| Formula | Symmetry | Functional | Result |
|---|---|---|---|
| Cr2C | Pnnm | r2SCAN + spin-orbit coupling | orbital moment μL of Cr for spins parallel to the c axis -0.010 μ_B; orbital moment of Cr for a-axis magnetisation -0.008 μ_B |
| intermetallic CoPt | C2/m | r2SCAN + spin-orbit coupling | local orbital moment on Co with [−0.85 0 1] as the spin quantisation axis 0.080 μ_B; local orbital moment on Pt with [−0.85 0 1] as the spin quantisation axis 0.083 μ_B; local orbital moment on Co with [0.38 0 1] as the spin quantisation axis 0.080 μ_B; local orbital moment on Pt with [0.38 0 1] as the spin quantisation axis 0.100 μ_B |
| intermetallic Mo₂NiPt₈ | C2/m | r2SCAN + spin-orbit coupling | local orbital moment on Mo with [0.47 0 1] as the spin quantisation axis -0.007 μ_B; local orbital moment on Ni with [0.47 0 1] as the spin quantisation axis 0.028 μ_B; Mo orbital moment for magnetization along the b axis -0.008 μ_B; Ni orbital moment for magnetization along the b axis 0.037 μ_B |
| intermetallic FePt₅ | P6̄2m | r2SCAN + spin-orbit coupling | orbital moment μL of Fe for spins parallel to the c axis 0.065 μ_B; orbital moment of Fe for a-axis magnetisation 0.070 μ_B |
| C₈H₁₀Br₂MnN₄O₂ | C2/c | r2SCAN + spin-orbit coupling | local orbital moment on Mn with [−0.69 0 1] as the spin quantisation axis 0.009 μ_B; Mn orbital moment for magnetization along the b axis 0.005 μ_B |
| intermetallic MgMnRhCu | I4̄m2 | r2SCAN + spin-orbit coupling | orbital moment μL of Mn for spins parallel to the c axis 0.017 μ_B; orbital moment of Mn for a-axis magnetisation 0.017 μ_B |
| ScHfCoSi₂ (scandium hafnium cobalt silicide) | C2/m | r2SCAN + spin-orbit coupling | local orbital moment on Hf with [1 0 0.19] as the spin quantisation axis -0.007 μ_B; local orbital moment on Co with [1 0 0.19] as the spin quantisation axis 0.040 μ_B; Hf orbital moment for magnetization along the b axis -0.009 μ_B |
| intermetallic Zr₈CoNi₂ | I4/mmm | r2SCAN + spin-orbit coupling | local orbital moment on Co with [0 1 0.04] as the spin quantisation axis 0.048 μ_B; local orbital moment on Ni with [0 1 0.04] as the spin quantisation axis 0.023 μ_B; orbital moment of Co for a-axis magnetisation 0.047 μ_B; orbital moment of Ni for a-axis magnetisation 0.023 μ_B |
| Zr₆MnS₂ (zirconium manganese sulfide) | P6̄2m | r2SCAN + spin-orbit coupling | orbital magnetic moment of manganese with spins along [120] 0.002 μ_B; orbital moment μL of Mn for spins parallel to the c axis 0.002 μ_B |
| KAgMnI4 | I-4 | r2SCAN + spin-orbit coupling | orbital moment μL of Mn for spins parallel to the c axis 0.039 μ_B; orbital moment μL of I for spins parallel to the c axis 0.001 μ_B; local orbital moment on Mn with [1 0.80 0] as the spin quantisation axis 0.018 μ_B; local orbital moment on I with [1 0.80 0] as the spin quantisation axis 0.002 μ_B |
| Na₄CrO₄ (sodium chromium oxide) | P1̄ | r2SCAN + spin-orbit coupling | local orbital moment on Cr with [−0.55 1 0.06] as the spin quantisation axis -0.027 μ_B; orbital magnetic moment of chromium with spins along [4 1 2̄] -0.026 μ_B |
| Co2Ni3Pt3 | Immm | r2SCAN + spin-orbit coupling | orbital moment of Co for a-axis magnetisation 0.073 μ_B; Co orbital moment for magnetization along the b axis 0.074 μ_B |